DFT results

Formula	Case	Method	Remark	Result
the first intermediate in the aqueous cleavage of the Si-O bond of SiF3-OAl(OH)2(H2O) (a cluster model of a silicate of Al) by acid hydrolysis with H3O⁺	3 further explicit waters, etchant at 1 mol/L, associative path; at this point: adduct	ωB97M-V/SMD//B3LYP-D4	-	Si–O(leaving group) Wiberg bond index 0.78; IAO partial charge of the central Si 1.98 e; charge of the departing O atom in the intrinsic atomic orbital basis -1.09 e
a Mo vacancy near the interface of amorphous HfO2 on monolayer MoS2	3.0 Å into the monolayer MoS2 from interface 1, at a site bonded to 6 S	HSE06+D3(BJ)	one site in one model; the carrier is trapped on other atoms nearby	total spin magnetization in charge state +1 1 μ_B; shortest S···S separation across the vacancy, charge state +1 2.87 Å; highest Hirshfeld atomic spin density, on Mo, q = +1 0.36 μ_B
chlorine interstitial defect in a-In-Ga-O, In/Ga = 1/5	at a site where it rests at charge -1 as a chloride ion, with Cl bonded to In at 2.58 Å, Ga at 2.65 Å, Fermi level at the conduction band minimum, against ½Cl2	r²SCAN	a learned potential made the glass; not checked against measurements; one site in one model	energy required to form the defect in charge state -1 -0.52 eV
a-InGaZnO$_{4}$	O atom (bonded to 1 In and 3 Zn; 3.42 Å from the defect) at an O vacancy (charge +2; the missing O was bonded to 4 Zn; nearest metals Zn at 2.3 Å, Zn at 2.4 Å, Zn at 2.4 Å, Zn at 3.3 Å and Zn at 3.4 Å)	r²SCAN	such values missed their lab check; a learned potential made the glass	¹⁷O quadrupolar coupling constant C_Q 3.73 MHz; asymmetry parameter of the nuclear quadrupole interaction 0.70